{"compound": "MoMnFeGa", "space_group": "F-43m, #216", "method": "MACE-MPA-0 (machine-learned potential)", "heat of formation [eV/atom]": -0.09}
{"compound": "Mg2SeI2", "space_group": "R-3m", "system": "sheet, 2 layers", "method": "rMS-RPBEl", "CBM depth below vacuum [eV]": 3.01}